crystal, case, functional, remark, result
homogeneous gas reaction in which RhCl3 and Al(CH3)3 swap ligands to yield Rh(CH3)Cl2 and Al(CH3)2Cl, -, r2SCAN-D4//ωB97X-D3(BJ), not checked against measurements; a ground state's spin is unsure, enthalpy change from reactants to products at 298 K -172.7 kJ/mol
SiGe (F-43m) with C on 3.12% of the Ge sites (7.3×10²⁰ cm⁻³), "ordered alloy, periodic array of neutral dopants, at the undoped r2SCAN lattice, no spin-orbit coupling", TASK on r2SCAN geometries, not checked against measurements, "ΔEV on doping (host-core aligned) -0.017 eV; spectral weight PKm(k) of the valence band edge state 96 %; projection of the VBM state onto C 1.2 %; change in CBM energy due to doping, with the host atom cores as reference -0.063 eV; spectral weight retained by the conduction band edge 81 %; C-projected weight of the conduction-band edge 1.9 %"
alpha-Al2O3, Er_Al center, r2SCAN with HSE06 band edges + a polaron self-interaction correction, -, "ZPL (e⁻ capture at q = +1) 6.95 eV; dFC (electron capture, initial charge state +1) 1.58 eV; mean phonon energy of the q → q − 1 electron-capture transition with q = +1 82 meV; S (Huang–Rhys, lower bound) for e⁻ capture at q = +1 19.3; classical barrier for nonradiative electron capture in the +1 charge state 4.55 eV; full width at half maximum of the emission band at 300 K for electron capture at charge +1 0.88 eV"
gaseous IrF3(NH2)⁺, "triplet, cation of: amidotrifluoroiridium", ωB97X-D3(BJ), a ground state's spin is unsure, shortest Ir–F bond length (central atom to ligand) 1.804 Å; maximum centre-to-ligand Ir–F distance 1.822 Å; Ir–N interatomic distance 1.900 Å; θ_min(F–Ir–F) 93 deg; max. bond angle F-Ir-F 175 deg; smallest F–Ir–N bond angle 87 deg
C occupying one O site in a stack of orthorhombic-phase Hf0.5Zr0.5O2 between (111)-oriented TiN electrodes, "1.4 Å from the terminating plane of the electrode at interface 1, local bonding 3 Ti + 1 Zr, density per area 6.3×10¹³ cm⁻²", r²SCAN, one site in one model; the defect moves or rebonds away from this site; not checked against measurements, "E^f(EF = EF,electrode) with atomic chemical potentials μ from graphite and molecular O2 3.64 eV"
gas-phase reaction CH3C(O)OH + cyclo[OSiH2OSiH2OSiH2OSiH2] → CH3C(O)OSiH2OSiH2OSiH2OSiH2OH, second reactant: a molecular model of a siloxane ring of four Si; surface modeled: silica, r2SCAN-D4//ωB97X-D3(BJ), not checked against measurements, "ΔH‡ (298 K, singlet path, vs. separated reactants) 37.0 kJ/mol"
hydroxylated wurtzite ZnO(0001) (5.6 bridging OH nm⁻²), "reaction O-H* + SiH2Cl2 → O-SiH2Cl* + HCl (first ligand exchange), periodic surface cell, 1.08 nm²", rev-vdW-DF2//r2SCAN+rVV10, r2SCAN+rVV10 missed its lab check on barriers; a more strongly bound state lies off this path; the polar slab has an unscreened field; the products lie above the transition state; the saddle covers only part of the step, barrier height referenced to the adsorbed state 0.34 eV
the gas-phase dissociative ionization e⁻ + MoOF2 → MoF2 + O⁺ + 2 e⁻, -, B2GP-PLYP-D3(BJ)//ωB97X-D3(BJ), not checked against measurements, thermochemical onset at 0 K 20.59 eV
clean (110) facet of W, "reaction Hf(OiPr)4 → Hf(OiPr)3* + OiPr* (Hf(OiPr)4 = tetraisopropoxohafnium) at a full inhibitor layer of bis(dimethylamino)dimethylsilane (bound by SiMe2(NMe2)2 → SiC4H12N* + C2H6N*; 1.3 per nm²), simulation cell cross-section 1.48 nm²", optB88-vdW//r2SCAN+rVV10, "not checked against measurements; the inhibitors move aside, over an unknown barrier", reaction energy from the separated reactants to the adsorbed products 0.31 eV
the reaction RhCp(CO)2(g) + 2 AlH3(N(CH3)3)(g) → RhAl(s) + AlCp(g) + 2 N(CH3)3(g) + 2 CO(g) + 3 H2(g), -, CCSD(T) with measured sublimation enthalpies and rev-vdW-DF2's formation energy of the solid, -, heat of reaction at 298 K (ΔH) -0.45 eV
oxidation of the SiGe model compound Si(GeH3)F2–H at the Si–H bond with HO2⁻ in aqueous solution, multistep oxidation in 1 M etchant with 3 extra explicit solvent waters, ωB97M-V/C-PCM//B3LYP-D4, "this method missed its lab check; no saddle was found, so a constrained structure stands in for it", "Gibbs energy of activation Δ‡G for TS1 measured from the isolated reactants (formation of the Si-O bond, 25 °C) 27.5 kJ/mol"
amorphous InGaZnO4 with 6.9 OH per nm², "Mo atom (in ClMoO2; bonded to 2 O and Cl, and to 2 O of the surface) of the adsorbed product of the step O-H* + MoO2Cl2 → O-MoO2Cl* + HCl, coverage 0.86 per nm²", r2SCAN+rVV10, "one small patch, and a learned potential made the glass; the surface is metastable, as it has a lower form; the product may have lower forms", min. Mo-O bond distance 1.70 Å; length of the longest molybdenum–oxygen bond 1.71 Å; r(Mo-Cl) 2.34 Å; shortest Mo–O_surf bond distance 1.83 Å; maximum Mo–O bond distance to the substrate 2.39 Å; height relative to the topmost heavy atom of the surface before adsorption -0.1 Å
SiH2(CH3)2 adsorbed on Ni(111), -, RPBE//rev-vdW-DF2, "the same calculation in rev-vdW-DF2 missed its lab check; some starts fell apart, so it may be short-lived", "binding energy to the surface (negative if bound) 0.21 eV; formation energy referenced to gas-phase CH4, SiH4 and H2 0.86 eV"
(11-24) boundary between twin-related grains of WC-type TaN, -, r²SCAN, not checked against measurements, grain boundary energy 2.735 J m⁻²; areal excess volume 0.30 Å
"methylated amorphous SiO2 (a model of SiOCH), with 2.8 Si-CH3 and 1.4 OH per nm²", "reaction [C2H3O2]* + Ru(tmm)(CO)3 → [C2H3O2]Ru(tmm)(CO)2* + CO (Ru(tmm)(CO)3 = tricarbonyl(trimethylenemethane)ruthenium) at a full inhibitor layer of acetic acid (bound by AcOH + OH* → C2H3O2* + H2O; 0.7 per nm²), 1.45 nm² cell, gas at 10 Pa", transition-state theory on r2SCAN+rVV10, not checked against measurements; an unconfirmed saddle; one patch of a glass that a learned potential made; the slab may have a lower form; with estimated vibrations, "log10 of the site-normalized net reaction rate in s⁻¹ at 150 °C, with competing channels neglected -20.2; log10 of the site-normalized net reaction rate in s⁻¹ at 250 °C, with competing channels neglected -16.4; log10 of the site-normalized net reaction rate in s⁻¹ at 350 °C, with competing channels neglected -13.9"
"aqueous conversion of [Zn(C2H7NO)(OH)(H2O)]⁺ (distorted tetrahedral, singlet, ligand bound by 1 alcohol OH and 1 amine N, protonated at coordinated alcohol O) to [Zn(C2H7NO)(OH)(H2O)2]⁺ (tetrahedral, singlet, ligand bound by 1 amine N, protonated at alcohol O)", "balanced by liquid water; ligand, in any protonation state: ethanolamine", LC-ωPBE-D3(BJ)/SMD//B3LYP-D4 with no outer waters, not checked against measurements, "standard Gibbs energy change (ΔG°, 25 °C) 15.0 kJ/mol"
polar orthorhombic (Pca21) Hf0.5Zr0.5O2 with Ca on 3.12% of the cation sites and compensating vacancies on 1.56% of the O sites, "(111) film at -1% biaxial strain, one quasi-random Zr16Hf15CaO63 cell", r2SCAN+rVV10, -, density 8.076 g/cm^3; effective infrared-active mode frequency 311 cm^-1
bare Cu(111), "N atom (in C6H15InN; bonded to 3 C, and to Cu of the surface) of reacted (3-dimethylaminopropyl)dimethylindium (split into C6H15InN (on Cu) and CH3 (on Cu)), coverage 1.14 per nm²", r2SCAN ΔSCF on r2SCAN+rVV10 geometries, "its lab check passed, but had no case like this; other products may be lower", "EB(N 1s) (EF = 0, calibrated to one experimental line) 399.81 eV"
"bare 2×1-reconstructed diamond(100), dimers symmetric, following hydrogen adsorption to 11.9 × 10¹⁴ cm⁻²", 1.01 nm^2 surface supercell, RPBE//r2SCAN+rVV10, r2SCAN+rVV10 missed its lab check on level shifts; r2SCAN+rVV10's magnetism here may be an artefact, "vacuum level shift relative to the unmodified surface, referenced to the electrostatic potential deep in the slab -2.04 eV"
vacant O site near the interface of SiO2 on both polar faces of GaN, "amorphous SiO2 on GaN(0001) (Ga face), interface no. 1, 5.8 Å from the interface into the SiO2, site with 2 Si nearest neighbours", HSE, one site in one model, "net spin moment of the cell at charge 0 0.00 Bohr magnetons; d(Si–Si), shortest across the vacancy in the 0 charge state 2.54 Å"
reaction Mo(N(CH3)2)4* + O* → Mo(CH3NCH2)(N(CH3)2)3* + OH* on Mo(110) precovered with 4.6 O per nm², cell cross-section 1.75 nm^2, RPBE//rev-vdW-DF2, the clean surface's cell may differ in width, "TS energy shift, covered minus clean surface, gas-referenced 0.67 eV"
Co(acac) adsorbed on Si-terminated CoSi2(111), acac: acetylacetonate, rev-vdW-DF2, -, minimum bond length from adsorbed-species cobalt to surface silicon 2.35 Å; shortest adsorbate-surface Co-Co bond length 2.64 Å; minimum bond length from adsorbed-species carbon to surface silicon 2.42 Å; minimum bond length from adsorbed-species oxygen to surface silicon 1.71 Å; max. Co-C bond length (adsorbate) 2.12 Å; maximum C–C bond distance in the adsorbate 1.50 Å
polar orthorhombic HfO2 (space group Pca2₁), "(011) thin film under -1% epitaxial strain, equal biaxial, single-domain, Cartesian 1 along the longest lattice vector, 3 along +P with fluorite as the zero of polarization", LDA, not checked against measurements, e33 -1.50 C/m²; e31 -1.02 C/m²; e32 -1.29 C/m²; e15 -0.08 C/m²; e24 0.77 C/m²
clean (100)-oriented TiN surface, "C atom (bonded to 2 H, C and Si) of intact adsorbed Si(nPr)Cl3, coverage 0.86 × 10¹⁴ cm⁻²", r2SCAN on r2SCAN+rVV10 geometries, "at best metastable, as a reacted form is lower; a bond of the surface opens; the hole is probably overscreened in this small cell", atoms-in-molecules (AIM) charge on C with the core vacancy present and its charge counted -1.33 e; gain in QTAIM electron population of the adsorbate due to the core hole (exaggerates the charge transfer) 0.47